Calculated properties

We ran optB88-vdW//rev-vdW-DF2 on the reaction Mo(N(CH3)2)(NH2)* + H* → Mo(NH2)* + HN(CH3)2* on Mo/N-terminated β-Mo2N(001) (remark: the same calculation in rev-vdW-DF2 missed its lab check; the saddle is only one stage's, and another may be higher; DFT didn't follow the whole path) and found that its activation barrier from the separately adsorbed reactants is 1.65 eV. When V_Si in β-Si3N4 (P6_3/m) (charge -3, spin 1/2, about Cs symmetry, nucleus: N with 3 Si at 1.72 to 1.78 Å, 2.83 Å from the atom with the most spin) is calculated with PBEsol on HSE06 geometries, the isotropic ¹⁴N hyperfine coupling a is 2.95 MHz, the axial ¹⁴N hyperfine coupling b (A∥ = a + 2b) is 0.82 MHz, the quadrupole coupling eQVzz/h of ¹⁴N is -2.54 MHz and the net spin on the atom (in its Voronoi cell) is 0.014 electrons. We ran HSE06-D3(BJ)//r2SCAN+rVV10 on bis(ethylcyclopentadienyl)ruthenium adsorbed on a full inhibitor layer of butylphosphonic acid (bound by BuPO3H2 + H* → PC4H10O3* + H2; 5.1 per nm²) on H/Si(100)-(2×1) at one H per dimer atom (slab cell with a surface area of 1.18 nm²) (remark: not checked against measurements) and found that its molecular adsorption energy (negative if bound) is -0.61 eV. We ran B3LYP-D4/C-PCM with no outer waters on [Cr(C3H2O4)(H2O)4]⁺ in aqueous solution (octahedral, quartet, ligand bound by 2 carboxyl O; ligand, in any protonation state: malonate) and found that its highest harmonic wavenumber is 3799 cm-1. When Mn at the Σ3 (112)[1-10] symmetric tilt grain boundary of bcc Mo (1 solute atom per 0.73 nm²) is calculated with r2SCAN (remark: only its sign was checked against measurements), the Rice-Wang change in the work of separation per solute atom (negative if embrittling) (solute at its most stable site on either fracture surface) is -0.62 eV and the change in the work of separation per area (solute at its most stable site on either fracture surface) is -0.14 J/m². When HfO2 in the polar orthorhombic Pca2₁ phase with Al on 12.5% of the cation sublattice, layered by filling adjacent cation planes ⊥ b in turn, and charge-compensating vacancies on 3.12% of O sites (at zero stress, Hf28Al4O62 supercell without domain walls, tensor axes: 1 long axis, 3 along P (P = 0 in fluorite)) is calculated with r2SCAN (remark: not checked against measurements), the elastic constant C44 is 92 GPa, the elastic constant C55 is 69 GPa and the elastic constant C66 is 105 GPa. We ran RPBE//PBE0-D3(BJ) on the gas-phase reaction Al(CH3CH(CH3)O)I2 → AlI2 + CH3CH(CH3)O (remark: not checked against measurements) and found that its reaction enthalpy at 298 K is 387.5 kJ/mol. We ran ωB97X-D3(BJ) on the product complex of the gas-phase ligand exchange Ir(C2H4)2Cp + Al(CH3)3 → Ir(C2H4)2(CH3) + Al(CH3)2Cp (spin singlet) and found that its Al-C distance (bond that the reaction forms) is 2.29 Å and its Al-C Mayer bond order (bond that the reaction forms) is 0.53. We ran ωB97M-V//ωB97X-D3(BJ) on the Zn(CH3)2···OH pre-reaction complex for gas-phase abstraction leading to Zn(CH2)(CH3) + H2O (calculated as a doublet) (remark: not checked against measurements) and found that its enthalpy at 298 K relative to the separated reactants is -128.7 kJ/mol. We ran HSE06-D3(BJ)//r2SCAN+rVV10 on the reaction Mg* + 2 F* + Hacac(g) → Mg vacancy + MgF(acac)(g) + HF(g) at a top Mg atom (originally bonded to 5 F) on MgF2(110) facet (A = 1.58 nm² per surface cell) (remark: r2SCAN+rVV10 missed its lab check on which materials etch) and found that its overall reaction energy per atom removed is 5.04 eV. We ran optB88-vdW//rev-vdW-DF2 on cyclic C(CH2CH3)CH2CH2CH2CH2 adsorbed on the Rh(211) surface (remark: the same calculation in rev-vdW-DF2 missed its lab check) and found that its formation energy (against CH4(g) and H2(g)) is 3.99 eV. We ran r2SCAN on a Si dangling bond (backed by two O and one Si) with added H near the interface of SiO2 on Si(001) (model 2) (z = 0.9 Å into amorphous SiO2, with z = 0 at interface 1) (remark: one site in one model; the defect moves or rebonds away from this site; a lower structure may be missing; the same calculation in HSE06 missed its lab check) and found that its binding energy (positive if bound) relative to interstitial H 7.0 Å into the Si (Fermi level at the VBM of Si) is 0.92 eV, its binding energy (positive if bound) relative to interstitial H 7.0 Å into the Si (Fermi level at mid-gap of Si) is 1.68 eV and its binding energy (positive if bound) relative to interstitial H 7.0 Å into the Si (Fermi level at the CBM of Si) is 2.01 eV. When the capture of a free electron by vapor-phase TeO2(OH) with dissociation to TeO2⁻ + OH is calculated with ωB97M-V//ωB97X-D3(BJ) (remark: not checked against measurements), the thermochemical threshold energy at 0 K is -0.64 eV. When gaseous SiHClI (name: chloroiodosilyl radical) is calculated with CCSD(T)//ωB97X-D3(BJ) (remark: not checked against measurements), the vertical ionization energy is 8.45 eV, the vertical electron affinity is 1.70 eV, the adiabatic electron affinity is 2.60 eV and the anion vertical detachment energy is 3.22 eV. When a surface Ir atom (bonded to 9 Ir, and to Si of the adsorbate; 0.1 Å above the adsorbate-free surface's top heavy atom; one of 2 alike) beside reacted SiH2 (split into SiH (on Ir) and H (on Ir)) on adsorbate-free Ir(111) (θ = 0.98 nm⁻²) is calculated with PBEsol ΔSCF on r2SCAN+rVV10 geometries (remark: its lab check passed, but had no case like this; other products may be lower), the core-level Ir 4f7/2 binding energy (from the Fermi level, calibrated to one measured line) is 60.40 eV and the core-level Ir 4f7/2 binding-energy shift (relative to the substrate's own line) is -0.40 eV. We ran r2SCAN on an O atom (bonded to 1 In and 3 Zn; 3.10 Å from the defect) at an O vacancy holding two H (charge 0; as two H on metals; the missing O was bonded to 2 In and 2 Zn; nearest metals Zn at 1.9 Å, In at 2.1 Å, In at 2.2 Å, Zn at 3.0 Å and Zn at 3.3 Å) in amorphous In-Zn oxide (In:Zn = 1:2) (remark: such values missed their lab check; a learned potential made the glass) and found that its quadrupole coupling C_Q of ¹⁷O is 2.10 MHz and its field-gradient asymmetry η is 0.33. We ran ωB97M(2)//PBE0-D3(BJ) on the gas-phase reaction Si(NiPr2)(OMe)3 → SiH(OMe)3 + iPrN=CMe2 (remark: not checked against measurements) and found that its reaction enthalpy at 298 K is 139.0 kJ/mol. When an O atom (bonded to 3 In and 1 Zn; to 3 In without the defect; 2.60 Å from the defect) at interstitial H (charge -1; as H on metal; nearest metals In at 1.9 Å, In at 2.0 Å, In at 2.2 Å, Zn at 2.9 Å and In at 3.5 Å) in amorphous indium gallium zinc oxide with an atomic ratio of In:Ga:Zn = 5:1:6 is calculated with r2SCAN (remark: not checked against measurements; a learned potential made the glass; usually not the lowest form at this charge; includes a lasting rearrangement of the glass; without the cell's charged background, about 0.2 eV higher per unit of positive charge; with the core hole its sign may differ), the initial-state O 1s binding-energy shift (relative to its element's mean in the defect-free film) is -0.54 eV and the initial-state O 1s binding-energy shift (relative to the same atom without the defect) is -0.20 eV. When a bilayer of MoSSe (S-Mo-Se from the bottom) on MoSe2 in AbA AcA stacking (site order bottom to top, uppercase = anion, coherently strained layers) is calculated with rev-vdW-DF2 (remark: not checked against measurements; sensitive to the choice of valence shells), the energy relative to AbA BaB stacking is 74.28 meV per unit cell and the interlayer spacing between the facing atomic planes is 3.662 Å. When a parallel two-layer stack with GaSe (AbbA sites) below and SnS2 (CaB sites) above (site order bottom to top, uppercase = anion, coherently strained layers) is calculated with r2SCAN+rVV10 (remark: not checked against measurements), the valence band maximum relative to the vacuum above (at 0.24 of the way from Γ to K) is -6.082 eV, the share of the valence band maximum on layer 1 from the bottom is 93 %, the share of the valence band maximum on layer 2 from the bottom is 7 %, the conduction band minimum relative to the vacuum above (at M) is -5.275 eV, the share of the conduction band minimum on layer 1 from the bottom is 1 % and the share of the conduction band minimum on layer 2 from the bottom is 99 %. We ran CCSD(T)//PBE0-D3(BJ) on the gas-phase reaction V(OMe)4 + H2O → V(OH)(OMe)3 + MeOH (remark: not checked against measurements) and found that its reaction enthalpy at 298 K is 15.1 kJ/mol. We ran ωB97M-V//ωB97X-D3(BJ) on the gas-phase ion-pair formation e⁻ + GeH3(NiPr2) → GeH3⁻ + NiPr2⁺ (rearranged) + e⁻ (remark: not checked against measurements) and found that its thermochemical threshold energy at 0 K is 6.38 eV. We ran HSE06 on wurtzite-structure Ga0.75Sc0.25N with 8.33% of its cation sites occupied by Y (σ = 0, single SQS configuration, Ga32Sc12Y4N48) (remark: the same calculation in r2SCAN+rVV10 missed its lab check) and found that its optical permittivity perpendicular to c is 5.43 and its optical permittivity along c is 5.54. We ran transition-state theory on ωB97M-V//r2SCAN+rVV10 on Mo(CO)6 adsorbed on a full inhibitor layer of 1,2,4-triazole (bound by triazole + OH* → C2H2N3* + H2O; 3.4 per nm²), less one molecule per cell, on amorphous SiO2 with 4.1 OH per nm² (1.45 nm² cell, gas at 10 Pa) (remark: not checked against measurements; one patch of a glass that a learned potential made; the slab has a lower form; with estimated vibrations) and found that its log10 of the equilibrium fractional coverage by the intact molecule, ignoring reactions (250 °C) is -6.2. When the reaction H* + H* → H2(g) (recombinative desorption) at facing atoms of two dimer rows (Si-H and Ge-H) on Si(001) 2×1 surface without co-adsorbates (lateral cell area of 2.36 nm²) is calculated with rev-vdW-DF2//r2SCAN+rVV10 (remark: not checked against measurements; a bare dimer is flat rather than buckled in some state; a state with two lone dangling bonds may have a lower, spin-polarized form), the reaction energy (to the separated products) is 0.94 eV. We ran DD-r2SCAN + one-dimensional multiphonon theory with HSE06 coupling on Sr_Hf–H_i in monoclinic HfO2 (net magnetization 1 μB (q = +2), 0 μB (q = +1), metastable geometry for q = +1) (remark: the host also self-traps holes; from an extrapolated curve; such values missed their lab check badly, and real capture can be far faster) and found that its direct multiphonon capture cross-section at 300 K (hole capture at charge +1) is 6.1e-17 cm². We ran r2SCAN on Al_Zr–C_O in ordered Hf0.5Zr0.5O2 (Pc) (polar orthorhombic phase, Hf and Zr in alternate (001) planes, charge +3, on the O site with 2 Zr at 2.04 to 2.16 Å and 1 Hf at 2.13 Å, atom: Al with 5 O at 1.80 to 2.33 Å, 1 C at 1.96 Å, 1 Hf at 2.89 Å and 1 Zr at 2.89 Å, part of the defect) and found that its Bader charge of Al (ground state) is 2.47 e. We ran binary-encounter-Bethe (BEB) theory on Hartree-Fock orbitals with an ωB97M-V threshold on gaseous ReCl3 (name: rhenium trichloride) (remark: not checked against measurements; Hartree-Fock's electronic state may differ from DFT's) and found that its total electron-impact ionization cross section at 70 eV is 13.4 Å², its total electron-impact ionization cross section at 100 eV is 13.0 Å², its total electron-impact ionization cross section at 200 eV is 10.2 Å², its total electron-impact ionization cross section at 500 eV is 5.97 Å² and its total electron-impact ionization cross section at 1000 eV is 3.61 Å². We ran ωB97M-V/SMD//B3LYP-D4 on Si-O bond breaking by OH⁻ (aqueous, SiO_xN_y cluster model Si(NHSiH3)(OSiH3)(OH)-OSiH3) (extra explicit waters: 3, etchant: 1 M, mechanism: associative) (remark: this method missed its lab check; the change with temperature is unreliable) and found that its Gibbs energy barrier at 80 °C (largest rise from the reactants or any minimum reached first) is 47.2 kJ/mol and its log10 of the Eyring rate per bond in s⁻¹ (80 °C, 1 mol/L of etchant) is 5.9. When an O atom (neighbours Zn at 1.89 Å (which has 4 O), Zn at 1.96 Å (4 O), In at 2.09 Å (5 O), Zn at 2.19 Å (5 O); 2.5 Å from the defect) at an O vacancy (charge +2; the missing O was bonded to 3 In and 1 Zn; nearest metals In at 2.1 Å, In at 2.4 Å, Zn at 2.5 Å, In at 2.8 Å and Zn at 3.1 Å) in amorphous indium gallium zinc oxide with an atomic ratio of In:Ga:Zn = 2:1:1 (broadening = 1 eV, energy calibrated to expt. ZnO peak) is calculated with LAK with a full core hole on r2SCAN geometries (remark: such values missed their lab check; a learned potential made the glass; includes a lasting rearrangement of the glass), the onset of the O K-edge absorption (where the cross-section reaches 0.25 Mb) is 531.74 eV, the centroid of the O K-edge absorption (over 528 to 548 eV) is 538.65 eV, the peak energy of the O K-edge absorption (1st of 5 peaks) is 534.1 eV, the peak energy of the O K-edge absorption (2nd of 5 peaks) is 537.1 eV, the peak energy of the O K-edge absorption (3rd of 5 peaks) is 540.8 eV and the peak energy of the O K-edge absorption (4th of 5 peaks) is 544.6 eV. We ran CCSD(T)//ωB97M-V on the gas-phase reaction TaEt5 → TaHEt4 + C2H4 (remark: not checked against measurements; the saddle lies below the separated products) and found that its activation enthalpy at 298 K (one step) is 95.9 kJ/mol. When a surface O atom (bonded to 5 Al; 2.1 Å below the adsorbate-free surface's top heavy atom; one of 3 alike) beside the adsorbed product of the step SiMe2(NMe2)2 → SiMe2(NMe2)* + NMe2* on pristine α-Al2O3(0001) (θ = 0.73 nm⁻²) is calculated with r2SCAN on r2SCAN+rVV10 geometries (remark: the product may have lower forms), the Bader charge of O (ground state) is -1.70 e, the Bader charge of O (with the core hole, counting its charge) is -0.99 e and the range of the initial-state O 1s shifts over the like atoms (highest less lowest) is 0.30 eV.